At the transition-state theory on rev-vdW-DF2//r2SCAN+rVV10 level, the reaction O-VO(OiPr)2* + H2O + H2O → O-VO(OH)(OiPr)* + iPrOH + H2O (co-reactant's ligand exchange; following O-H* + VO(OiPr)3 → O-VO(OiPr)2* + iPrOH; the grafted V is bonded to one O of the surface) on hydroxylated (101) surface of α-cristobalite SiO₂, 4.9 OH nm⁻², all single silanols (1.63 nm² supercell) (remark: r2SCAN+rVV10 missed its lab check on barriers; a higher saddle may lie on the way; the products lie above the transition state) shows a lg(k/s⁻¹), adsorbed state → TS, at 100 °C of 1.7, a lg(k/s⁻¹), adsorbed state → TS, at 200 °C of 3.7, a lg(k/s⁻¹), adsorbed state → TS, at 300 °C of 5.0 and a lg(k/s⁻¹), adsorbed state → TS, at 400 °C of 5.9.
At the optB86b-vdW level, the In₂S₃/In₂S₃ bilayer with α-In₂Se₃-type layers, octahedral sides outward and stacking sequence AcBbA BcCaB (2 GPa pressure applied perpendicular to the layers, first letter is the lowest site, anion sites in capitals) (remark: not checked against measurements; a layer's own planes slip at some shifts, so it may keep its form only by symmetry) shows an interlayer spacing d (between the facing atomic planes) of 2.681 Å, a change in electrostatic potential from the bottom vacuum to the top vacuum of 15.6 mV, a rigid-layer shear (C) mode frequency of 21.3 1/cm, an out-of-plane rigid-layer mode frequency of 36.7 1/cm and an avg. ESP at upper-layer atoms minus avg. ESP at lower-layer atoms of 16.3 mV.
According to RPBE//rev-vdW-DF2, SiH₂Cl₂* on Si-terminated TaSi₂(101̄2) precovered by CH₃* at 7.9 nm⁻² (supercell area of 1.53 nm²) (remark: the same calculation in rev-vdW-DF2 missed its lab check on clean surfaces; the surface itself rearranges; an adsorbed state may be short-lived; it may split as it lands; the layer has a lower arrangement that the search missed; it binds differently on the clean surface) has an adsorption energy difference from the bare surface (positive if weaker) of 0.34 eV.
According to HSE06, an added S atom (bonded to 1 H at 1.35 Å and 1 Si at 2.27 Å with an angle of 100°; 1.3 Å into the amorphous SiO2 from the interface at the Si face (0001) of 4H-SiC) at a Si dangling bond (backed by three C) with added SH (charge +1; spin moment 1 μB; 0.7 Å into the amorphous SiO2 from the interface at the Si face (0001) of 4H-SiC) in a stack of 4H-SiC with SiO₂ films on its polar faces (remark: one small model of the interface) has a q_IAO(S) in the ground state of 0.17 e.
According to ωB97M-V//ωB97X-D3(BJ), the gas-phase ion-pair formation e⁻ + SbCl2(NEt2) → SbCl2⁻ + NEt2⁺ (rearranged) + e⁻ (remark: not checked against measurements; a ground state's spin is unsure) has a thermodynamic threshold energy at 0 K of 5.56 eV.
According to optB86b-vdW on r2SCAN geometries, iridium diffusing by the vacancy mechanism in hexagonal Ti₂AlN (space group P6₃/mmc) (substitutional on the Al site, paired with V_Al) (remark: the same calculation in r2SCAN missed its lab check; diffusion in real samples may be far faster) has an equilibrium-vacancy diffusion activation energy with μ_Al set to bulk Al of 3.94 eV.
At the CCSD(T)//ωB97X-D3(BJ) level, the gas-phase ligand exchange WH(O)2Cl + BH3 → WH2(O)2 + BH2Cl (remark: not checked against measurements) shows a ΔH_rxn at 298 K of 56.4 kJ/mol.
At the r2SCAN level, an O atom (bonded to 1 In, 1 Ga and 1 Zn; 2.73 Å from the defect) at an O vacancy with one H 2.9 Å away (charge -1; as H on metal; the missing O was bonded to 2 In, 1 Ga and 1 Zn; the metals nearest to the vacant site are Ga at 1.6 Å, In at 1.9 Å, Zn at 2.3 Å, In at 2.3 Å and Zn at 3.0 Å) in amorphous In-Ga-Zn-O (In:Ga:Zn = 2:1:1) (remark: such values missed their lab check; a learned potential made the glass; it may ionize in a larger cell; metals trap two of the electrons, and in HSE06 such forms are almost never as stable as charge +1) shows a ¹⁷O C_Q of 5.13 MHz and a quadrupolar asymmetry parameter η_Q of 0.58.
According to RPBE at r2SCAN's lattice, the phosphorus-carbon pair (P_Si–C_Si) in beta-silicon carbide (3C polytype, charge +1, Cs symmetry, local vibrational mode: the 2nd highest of 6, mostly of atoms other than the defect's C and P, in a phonon gap) (remark: its lab check passed, but had no case like this) has a harmonic wavenumber of 719 1/cm.
According to transition-state theory on RPBE, a single Ir adatom at a B step (with a triangular microfacet) of fcc Co(111) (remark: the same calculation in r2SCAN+rVV10 missed its lab check on barriers; the adatom is metastable, as it's lower once it enters or rearranges the surface; only a scale, as the barrier is under 3 kT) has an adatom jump rate per path on the terrace at 250 °C of 9.5e+10 s⁻¹ and an adatom jump rate per path on the terrace at 400 °C of 1.8e+11 s⁻¹.
According to r2SCAN, H interstitial in amorphous In-Nb-O (In:Nb = 5:1) (remark: a learned potential made the glass; probably too shallow; leaves out levels buried in the valence band) has a σ_sites of the occupied KS H level, charge -1 of 0.11 eV.
At the r2SCAN level, the silicon-cadmium pair (Si_Ga–Cd_Ga) in wurtzite gallium nitride (charge 0, C1 symmetry, local vibrational mode: the 10th highest of 10 found about its light atoms, in a phonon gap) (remark: the defect has a further local mode, which wasn't calculated) shows a fraction of the mode's kinetic energy localized on the defect's Si atom of 0.40, a fractional contribution to the mode's kinetic energy from the larger contributor of 2 nitrogen atoms 1.78 Å from the defect's silicon of 0.12, a squared amplitude of the normalised mass-weighted eigenvector on one N atom at a distance of 1.73 Å from the defect Si of 0.09, a proportion of the vibrational mode's kinetic energy carried by an N neighbour 1.78 Å away from the Si of the defect (lesser share of 2 such neighbours) of 0.06, a squared amplitude of the normalised mass-weighted eigenvector on one N atom at a distance of 1.79 Å from the defect Si of 0.05 and a vibration angle of the defect's Si atom with respect to the c-axis of 71 °.
According to PBEsol on HSE06 geometries, the zirconium-barium pair (Zr_Hf–Ba_Hf) in monoclinic hafnium oxide (charge -1, spin 1/2, about C1 symmetry, nucleus: Hf with 7 O at 2.00 to 2.74 Å, 2.74 Å from the atom with the most spin) (remark: this charge is never the stable one) has a ∫(ρ↑ − ρ↓) dV over the atom's Voronoi cell of -0.006 electrons.
At the r2SCAN-D4//ωB97X-D3(BJ) level, the gas-phase conversion of Ru(OH)F₄ to Ru(OH)₂F₃ via protonolysis by H₂O with release of HF (remark: the same calculation in ωB97M-V missed its lab check on activation energies; the saddle lies below the separated products; spin-contaminated) shows a 298 K activation enthalpy for the doublet channel measured from the separated-reactant asymptote of -1.5 kJ/mol.
At the r2SCAN on r2SCAN+rVV10 geometries level, an O atom (in ClMoO2; bonded to Mo, and to In of the surface; one of 2 alike) of the adsorbed product of the step MoO2Cl2 → MoO2Cl* + Cl* on clean InAs(110) (adsorbate coverage of 0.64 per nm²) (remark: the product may have lower forms; less sure, as electrons probably drifted into a level that the hole pulls down) shows a final-state Bader charge of O, including the core-hole charge of -0.64 e and a screening electrons gained by the adsorbate with the core hole (Bader count, which overstates charge transfer) of 0.60.
According to rev-vdW-DF2, the splitting of surface-bound BH₂N(C(CH₃)(NCH₃))(CH₃) into surface-bound BHN(C(CH₃)(NCH₃))(CH₃) and one hydrogen adatom on the (101̄1) face of ruthenium (remark: this method missed its lab check) has an E_TS relative to the gas-phase reactant of -3.61 eV.
According to HISS, the vacancy-gallium pair (V_As–Ga_As) in zinc-blende gallium arsenide (M_tot = 0 μ_B at q = +1, M_tot = 1 μ_B at q = 0, metastable state at q = 0) (remark: such values missed their lab check) has a vertical emission energy for recombination of a conduction band electron with the defect in charge state +1 of 0.26 eV, a vertical optical ionization energy, electron to the conduction band, initial charge state 0 of 1.50 eV, an E_em^vert (h⁺ capture, initial q = 0) of 0.22 eV and an E_opt (vertical), hole photoionization to the valence band from charge +1 of 1.46 eV.
According to HSE06 on r2SCAN geometries, Na interstitial at the a+c mixed threading dislocation core in hexagonal zinc oxide (space group P6₃mc) (b = 1/3⟨11-23⟩, line direction [0001], slip plane (11̄00), lowest-energy core found, one defect every 10.4 Å along the line) (remark: the same calculation in r2SCAN missed its lab check in Si; may not be converged with the cell's size) has a binding energy to the dislocation in charge state +1 (positive = attractive) of 1.44 eV.
At the LAK on r2SCAN geometries level, a Ga atom (bonded to 5 O; 4.00 Å from the defect) at interstitial H (charge -1; as a hydroxyl; nearest metals Ga at 2.4 Å, Zn at 2.7 Å, Ga at 2.7 Å, Ga at 3.0 Å and Zn at 3.1 Å) in amorphous oxide of Ga and Zn in the atomic ratio 2:1 (remark: such values missed their lab check; a learned potential made the glass; metals trap two of the electrons) shows a ⁷¹Ga quadrupole coupling constant (C_Q) of 29.1 MHz.
According to PBEsol ΔSCF on r2SCAN geometries, the oxygen-silicon pair (Oᵢ–Si_Al) in sapphire (alumina) (charge -3, atom: O with 4 Al at 1.77 to 2.02 Å and 3 O at 2.15 to 2.30 Å, part of the defect) (remark: such values missed their lab check) has an E_B(O 1s) − E_B(O 1s, perfect crystal) of -2.45 eV.
According to r2SCAN+rVV10, an ordinary Si–N bond near the interface between the Si₃N₄ film and the polar surfaces of Al₀.₂₅Ga₀.₇₅N (1.1 Å into the amorphous Si3N4 from interface 2, the N face, (000-1), of Al0.25Ga0.75N against Si3N4, total charge 0, reaction: among the atoms of Si-N + a free H atom, a step that forms N-H) (remark: one path at one site in one model; a more direct path may be much lower; an end point may not be fully relaxed; the start is hardly a minimum; the climb out of an intermediate well exceeds this barrier; more than one step, with one saddle converged; not checked against measurements) has a forward reaction barrier of 0.01 eV.
At the ωB97M-V/SMD//B3LYP-D4 level, the aqueous cleavage of the Si-Si bond of SiF3-SiH(SiH3)2 (a cluster model of silicon) by water (3 further explicit waters, in pure water, associative path) (remark: this method missed its lab check) shows a free energy of activation ΔG_act (25 °C, max. rise from reactants or any prior minimum) of 75.6 kJ/mol and a log10 of the Eyring rate constant per bond (s⁻¹) in pure water at 25 °C of -0.5.
According to r2SCAN ΔSCF, the silicon-germanium pair (Si_Y–Ge_Y) in bixbyite yttrium oxide (charge +2, on the Y site with 6 O at 2.25 to 2.33 Å, atom: O with 1 Ge at 1.78 Å and 2 Y at 2.36 to 2.39 Å, 1.8 Å from the defect) (remark: such values missed their lab check) has an E_B(O 1s) − E_B(O 1s, perfect crystal) of 1.09 eV, an initial-state term of ΔE_B(O 1s) (defective minus perfect crystal) of 1.03 eV and a screening contribution to the O 1s binding-energy shift with respect to the pristine crystal of 0.06 eV.
At the LDA level, wurtzite ZnO doped with 25% Ca on the cation sites ((0001)-oriented film at 0% epitaxial strain, biaxial, one Zn₃₆Ca₁₂O₄₈ special quasirandom structure, uniform switching through the hexagonal layered (h-BN-type) phase) (remark: the same calculation in r2SCAN+rVV10 missed its lab check; real films switch at far lower fields) shows an intrinsic coercive field from the maximum slope of the switching path, forward of 21.7 MV/cm and a backward-switching intrinsic E_c, from the steepest gradient of the energy–polarization path of 21.1 MV/cm.